Calculated properties

We ran r2SCAN on Ba3SnNb2O9 in P-3m1 and found that its energy of formation is -2.86 eV/atom. We ran r2SCAN+rVV10 on CaPb4Se5 in I4/mmm and found that its energy of formation is -0.99 eV/atom. When NaRhTe2 in P-3m1 is calculated with r2SCAN+rVV10, the energy of formation is -0.69 eV/atom. We ran r2SCAN on Ca2Pd4Zn5 in Fmmm and found that its energy of formation is -0.57 eV/atom. We ran r2SCAN+rVV10 on Sr8As5S in I-4 and found that its energy of formation is -1.50 eV/atom. When C22H14O in P-1 is calculated with r2SCAN+rVV10, the energy of formation is -0.01 eV/atom. When YCuAuGa2 in P4/nmm is calculated with r2SCAN, the energy of formation is -0.57 eV/atom. We ran r2SCAN on Au2TiAl in P4/mmm and found that its energy of formation is -0.44 eV/atom. When Nb3Cu4Si4 in Immm is calculated with r2SCAN, the energy of formation is -0.36 eV/atom. When Y5Mo2O12 in P2_1/m is calculated with r2SCAN+U, the energy of formation is -3.35 eV/atom. We ran r2SCAN on MgZn2-type ZrRu2 and found that its energy of formation is -0.40 eV/atom. When FrScCr2O8 in P-3 is calculated with r2SCAN+U, the energy of formation is -2.30 eV/atom. We ran r2SCAN on Ti3V3Sn2 in Pmm2 and found that its energy of formation is -0.23 eV/atom. We ran r2SCAN+rVV10 on KLiInCl3 in P21/m and found that its energy of formation is -1.76 eV/atom. We ran r2SCAN+rVV10 on Zr4SnSe8 in R-3m and found that its energy of formation is -1.38 eV/atom. When SrCaGeS4 in P2_1/m is calculated with r2SCAN, the energy of formation is -1.60 eV/atom. When C10H9BrN4S in P-1 is calculated with r2SCAN+rVV10, the energy of formation is 0.05 eV/atom. When Ni6GeTe2 in I4mm is calculated with r2SCAN, the energy of formation is -0.17 eV/atom. We ran r2SCAN+U on La2ZnMnO6 in P2_1/c and found that its energy of formation is -2.91 eV/atom. We ran r2SCAN+rVV10 on BaAuP in P2_13 and found that its energy of formation is -0.98 eV/atom. When La3CeNd2N6 in C2/m is calculated with r2SCAN, the energy of formation is -1.59 eV/atom. We ran r2SCAN+U on Cu6AmO8Cl in Fm-3m and found that its energy of formation is -1.24 eV/atom. We ran r2SCAN on SrZr(PO4)2 in C2/m and found that its energy of formation is -3.06 eV/atom. We ran r2SCAN on Li3Pu2ZrS6 in C2/m and found that its energy of formation is -1.85 eV/atom. We ran r2SCAN+U on Ra2AmMoO6 in Fmmm and found that its energy of formation is -2.84 eV/atom. When TmFe2B2 in I4/mmm is calculated with r2SCAN, the energy of formation is -0.41 eV/atom. We ran r2SCAN on Ni4Sb3As in P-6m2 and found that its energy of formation is -0.24 eV/atom. When K2Cu2ThSe4 in C2/m is calculated with r2SCAN+rVV10, the energy of formation is -1.30 eV/atom. We ran r2SCAN on La2Mg15Ag2 in R-3m and found that its energy of formation is -0.08 eV/atom. We ran r2SCAN on MnIr5Zn2B2 in P4/mbm and found that its energy of formation is -0.27 eV/atom. We ran r2SCAN on Fr3ZnH5 in I4/mcm and found that its energy of formation is -0.27 eV/atom. When Ac2SnBr8 in C2/m is calculated with r2SCAN+rVV10, the energy of formation is -1.91 eV/atom.